* Mo3ZnS4 in No. 1: evGW0 calculated band gap E_g 1.29 eV
* 2H-PbI2, temperature: 300, bands: hse06, carriers: electrons, doping: 19: AMSET (r2SCAN's bands fitted to HSE06's, with spin-orbit coupling) μ_e (AMSET, 300 K) 24 cm²/(V s), electron drift mobility along the second-best axis at T = 300 K from AMSET 34 cm²/(V s), relative contribution of polar optical phonons to electron scattering in the pure crystal at 300 K 97 %, intrinsic electron–polar-phonon scattering rate at 300 K 196.8 per ps, μ_n from AMSET at 300 K and 10¹⁹ electrons/cm³ 63 cm²/(V s), electrical conductivity σ calculated with AMSET for 10¹⁹ cm⁻³ electron doping at 300 K 101 S/cm [experiment: electron mobility = 8 cm²/(V s) (300 K)]
* Sr2BN2Br in No. 166: HSE calculated band gap E_g 3.59 eV
* Pb2InTl in No. 166: r²SCAN volume per atom 29.9 Å^3/atom